α-cristobalite SiO₂(101) at a hydroxyl coverage of 4.9 nm⁻² (one OH per silanol Si), reaction O-Al(NMe2)2* + NH3 → O-Al(NH2)(NMe2)* + HNMe2 (co-reactant's ligand exchange; following O-H* + Al(NMe2)3 → O-Al(NMe2)2* + HNMe2; the grafted Al is bonded to one O and one OH of the surface), 1.63 nm² cell by r²SCAN+rVV10 (remark: this method missed its lab check on barriers; a higher saddle may lie on the way; the path ends above the lowest product, and the step's own rise may be far lower; the saddle covers only a later part of the step) -> effective activation barrier E_eff (maximum height of any state above any preceding state, desorption included) 1.93 eV
tetragonal (P42/nmc) Hf0.5Zr0.5O2 with Ba on 3.12% of the cation sites and compensating vacancies on 1.56% of the O sites, clamped to the polar phase's (111) plane at -1% biaxial strain, in its own lowest orientation, one quasi-random Zr16Hf15BaO63 cell by GGA-PBEsol (remark: the same calculation in r2SCAN+rVV10 missed its lab check; the tetragonal cell is distorted, and is tetragonal only on average) -> energy above the polar Pca2_1 film 28.3 meV per formula unit
amorphous HfSiO4, reaction Hf-O + H2S → Hf-SH + H-O of one molecule with one Hf-O bond, lowest found in a search over such bonds by rev-vdW-DF2 on r²SCAN+rVV10 geometries (remark: the same calculation in r2SCAN+rVV10 missed its lab check on reaction energies; a learned potential made the glass; the search is unsure in glasses with a metal; the attacked bond doesn't fully break) -> ΔEr with respect to the isolated gas molecule and the empty glass host (exothermic if < 0) -0.87 eV
amorphous phase of In-Ga-Zn-O with 3:1:2 cation stoichiometry, nearest metal to an H on metal at an O vacancy holding one H (charge -1; with two electrons trapped on metals) by LAK ΔSCF on r²SCAN geometries (remark: not checked against measurements; a learned potential made the glass; without the cell's charged background, about 0.2 eV higher per unit of positive charge; most sites may ionize in a larger cell; most sites are probably less stable than at charge +1) -> mean Ga 2p core-level binding-energy shift over 4 Ga sites (relative to the Ga mean in the defect-free film) 0.00 eV, Ga 2p CLS (min. of 4 Ga sites, site BE minus average Ga BE in the defect-free film) -0.27 eV, Ga 2p core-level binding energy shift relative to the Ga average in the defect-free film (maximum over 4 sites where the atom is Ga) 0.50 eV, mean Zn 2p core-level binding-energy shift over 9 Zn sites (relative to the Zn mean in the defect-free film) 0.14 eV, Zn 2p CLS (min. of 9 Zn sites, site BE minus average Zn BE in the defect-free film) -0.48 eV, Zn 2p core-level binding energy shift relative to the Zn average in the defect-free film (maximum over 9 sites where the atom is Zn) 0.49 eV
4H-silicon carbide, nitrogen–titanium defect pair (Nᵢ–Ti_{Si}), 4H polytype, charge 0, Cs symmetry, atom: the defect's N, with 1 C, 1 Si and 1 Ti as neighbours by r²SCAN -> Einstein frequency along the stiffest axis (all other atoms fixed) 1144 cm-1, Einstein wavenumber along the intermediate principal axis (all other atoms fixed) 655 cm-1, lowest principal Einstein frequency of the atom with the rest of the lattice held fixed 340 cm-1
single W adatom on Cu(100) with 0.25 ML Ni substituted into the top layer by RPBE (remark: the same calculation in r2SCAN+rVV10 missed its lab check on metal adatoms; functionals disagree on its spin; the added element's arrangement is assumed) -> adatom adsorption energy, E_ads = E(slab+atom) − E(slab) − E(atom) -3.598 eV
wurtzite gallium nitride, phosphorus–beryllium defect pair (P_{N}–Be_{Ga}), charge 0, spin 1/2, about Cs symmetry, nucleus: Be with 3 N at 1.73 to 1.74 Å and 1 P at 2.25 Å, part of the defect, 2.25 Å from the atom with the most spin by r²SCAN on HSE06 geometries -> isotropic hyperfine coupling constant for ⁹Be 4.22 MHz, axial hyperfine constant (A∥ − a_iso)/2 of the ⁹Be nucleus -1.28 MHz, e²qQ/h (⁹Be) 1.45 MHz, site spin magnetisation (Voronoi-cell integration) 0.057 electrons
a Si dangling bond (backed by two N and one O) near the interface of Si4O5N2 on Si(001), 1.9 Å into the amorphous Si4O5N2 from interface 1, total charge 0, reaction: Si-H + H2S → Si-SH + H2 by HSE (remark: one path at one site in one model; an end point may not be fully relaxed; not checked against measurements) -> ΔE‡ (forward) 2.30 eV
HZO (Pc), tungsten substituting for hafnium, polar orthorhombic phase, Hf and Zr in alternate (001) planes, charge 0, spin 1, about C1 symmetry, nucleus: O with 1 W at 2.09 Å, 2 Zr at 2.16 to 2.27 Å and 1 Hf at 2.23 Å, 2.09 Å from the atom with the most spin by HSE -> ¹⁷O principal hyperfine coupling constant (smallest in magnitude) 0.24 MHz, ¹⁷O principal hyperfine coupling constant (middle by magnitude) -1.98 MHz, ¹⁷O HFC principal value Aii (greatest in magnitude) 5.16 MHz, core contribution to the ¹⁷O Fermi contact term 1.43 MHz
cubic iridium (Fm3̄m), cleavage along a (111) plane decorated with N interstitials, 3.91 N per nm² or 1 per 4 primitive cells of the plane, neutral cell, cut between atomic planes 2.22 Å apart by r²SCAN (remark: not checked against measurements) -> change in rigid work of separation per N atom relative to the pure crystal -1.99 eV, σ_max of the rigid traction–separation curve 37.3 GPa, relative change in peak traction with respect to the pure crystal -12.0 %
cyclo[CH₂CH₂CH₂CH₂CH]* + * → cyclo[CH₂CH₂CH₂CHCH]* + H* on RuAl(110) (Al/Ru-terminated) by r²SCAN+rVV10//rev-vdW-DF2 (remark: not checked against measurements; the slab's lower magnetic state isn't used) -> reaction energy relative to isolated adsorbed species, without coadsorbate interactions -0.46 eV
amorphous Ga-Zn oxide (Ga:Zn = 2:1), Zn atom (bonded to 4 O at 1.94 to 2.01 Å), defect-free, quenched sample 4 by HSE06 on r²SCAN geometries (remark: such values missed their lab check; a learned potential made the glass) -> ⁶⁷Zn quadrupole coupling constant (C_Q) 9.2 MHz
gaseous methylgallium (GaMe), Ga atom (bonded to C), isolated molecule by all-electron r²SCAN ΔSCF on r²SCAN+rVV10 geometries (remark: its lab check passed, but lacked some of these elements) -> Ga 2p3/2 core-level shift (CLS) from gallium coordinated to 3 C in an isolated GaMe3 molecule 1.10 eV
H2O adsorbed on Si/Ti-terminated Ti5Si3(0001) by optB88-vdW//rev-vdW-DF2 (remark: the same calculation in rev-vdW-DF2 missed its lab check on binding energies; the program warned about an electronic state) -> adsorption free energy in the harmonic approximation at 200 °C and 10 Pa 0.19 eV, adsorption free energy in the harmonic approximation at 300 °C and 10 Pa 0.41 eV, adsorption free energy in the harmonic approximation at 400 °C and 10 Pa 0.62 eV
clean Pt(111), reaction SiH2Cl* → SiH2* + Cl* (further dissociation; following SiH2Cl2 → SiH2Cl* + Cl*; the grafted Si is bonded to one Pt of the surface), 1.07 nm² cell by r²SCAN+rVV10 (remark: its electronic state is in doubt) -> d(Si–Cl) at the TS (bond cleaved) 2.74 Å, lower bound on the TS imaginary frequency 99 cm-1
one Re atom on a free-standing trigonal-prismatic (1H) WSe₂ monolayer with two adjacent Se top-bottom pairs missing, where it lands, in a periodic sheet of 77 atoms by r²SCAN+rVV10 -> absolute HOMO level on the vacuum scale, atom side -4.76 eV, E_LUMO − E_vac (atom side) -4.36 eV